Calculated properties

PBE run on InGaSb2 (P3m1), -3% uniaxial strain along [1-100] finished: lowest optical phonon at the zone centre (negative if imaginary) = 31.14 cm⁻¹